DFT results

At the HSE12 level, perovskite VYbO3 shows a net moment of 0.20 μB/atom.
According to optPBE-vdW, RhLa2(11-20) surface (R-3m) (6.4 Å thick layer) has a density of states within about 0.2 eV of the Fermi level of 1.142 states/eV per atom.
At the r²SCAN+SOC level, a neutral gold vacancy (V_Au) (site 2 of 3) in InAu3Zr4 (P4/mmm) (relative to the pure elements, supercell of 32 atoms) shows a defect formation energy of 2.74 eV.
At the v2-sregTM level, InPtRhHf(100) surface (I-4m2) (4.2 Å thick layer) shows a density of states within about 0.2 eV of the Fermi level of 0.430 states/eV per atom.
At the PBEsol level, a slab cut parallel to the (100) plane of CoBaSi2 (about 10 Å thick, orientation given in the ordered crystal's axes, with lanthanum in place of the outermost barium) shows a density of states within about 0.2 eV of the Fermi level of 0.860 states/eV per atom.
At the r²SCAN level, copper-site magnesium (Mg_Cu) (site 1 of 2) in luzonite Cu3AsS4 (site fraction 1/15) shows a lattice constant a of 5.313 Å, a lattice constant c of 10.49 Å, a mean distance from the doped site to its 4 nearest neighbours of 2.449 Å and a change in volume per atom of 2.123 %.
According to HSE06, a neutral germanium antisite on the lithium site (Ge_Li) (site 2 of 2) in PbLi2GeCl6 (R3) (40-site supercell) has a calculated widest gap near the Fermi level of 3.423 eV, a calculated gap between filled and empty levels of 0.474 eV, a net spin moment of the cell of 1 μB and a largest spin moment on one atom of 0.102 μB.
According to r²SCAN, ruthenium-site iridium (Ir_Ru) in Co3RuLa2 (P63/mmc) (site fraction 1/6) has a density of states within about 0.4 eV of the Fermi level of 1.201 states/eV per atom.
At the r²SCAN+rVV10 level, CoLiRb2Cl6(11-20) surface (P-3m1) (10.3 Å thick layer) shows an ionization energy of 6.46 eV.
According to r²SCAN, Ni8Ru (I4/mmm) has a lattice constant a of 7.475 Å, a lattice constant c of 3.540 Å, a density of 9.581 g/cm³, a mean distance to the nearest neighbour of 2.471 Å and a mean distance from Ni to its 12 nearest neighbours of 2.494 Å.
According to r²SCAN, a neutral palladium vacancy (V_Pd) in Cu5Pd2Rh (I4/mmm) (32-site supercell) has a mean outward shift of the defect site's first shell of neighbours of -0.055 Å and a largest shift of a host atom of 0.101 Å.
According to r²SCAN, Rh2AsBi(100) surface (P21/c) (7.6 Å thick layer) has a mean distance to the nearest neighbour of 2.487 Å, a distance between the film's outermost nuclei of 5.921 Å and a shortest distance between two atoms of 2.363 Å.
At the PBEsol level, the neutral nickel self-interstitial (Ni_i) in Sn4AuNi2 (R-3m) (28-site supercell) shows a density of states within about 0.4 eV of the Fermi level of 0.378 states/eV per atom.
At the r²SCAN level, zirconium-site yttrium (Y_Zr) in BiGaZr6 (Pm-3) (site fraction 1/24) shows a substitution energy of 0.28 eV.
According to SevenNet-l3i5 (machine-learned potential), the neutral niobium self-interstitial (Nb_i) in InNb4SiC2 (P-6m2) (relative to the pure elements, supercell of 32 atoms) has a defect formation energy of 1.72 eV.
At the LAK level, Ag3K3As2 (R-3m) shows an energy of formation of -0.45 eV/atom.
According to CAM-B3LYP+SOC, Ba2GeTe2F2 (P-4m2) has a calculated widest gap near the Fermi level of 3.090 eV and a calculated gap between filled and empty levels of 3.090 eV.
At the PBEsol level, Pb2GeTeSe2 (C2/m) shows a mean distance from Se to its 6 nearest neighbours of 2.984 Å.
According to r²SCAN, the (010) surface of ScZr7 (Immm) (9.8 Å film) has a work function of 3.43 eV.
At the HSE06 level, a neutral indium vacancy (V_In) (site 1 of 2) in In3Zr (I4/mmm) (36-site supercell) shows a density of states within about 0.4 eV of the Fermi level of 0.382 states/eV per atom.
At the r²SCAN level, SrHN(100) surface (Cmcm) (12.9 Å thick layer) shows an ionization energy of 2.28 eV.
According to HISS, CrInCs2I6(110) surface (Fm-3m) (8.3 Å thick layer) (remark: not the ground state; doubtful: the k-mesh, or the interpolation on it, may be too coarse) has a calculated band gap of 1.88 eV.
According to r²SCAN+D3(BJ), the (100) surface of La5NS4 (R-3m) (13.6 Å film) has a surface energy of 1.42 J/m2.
At the r²SCAN level, selenium-site sulfur (S_Se) (next to 4 Zn) in Zn2CdSe2Te (Cm) (site fraction 1/12) shows a lattice constant a of 13.88 Å, a lattice constant b of 4.205 Å, a lattice constant c of 11.98 Å, a mean distance from the doped site to its 4 nearest neighbours of 2.392 Å and a change in volume per atom of -0.791 %.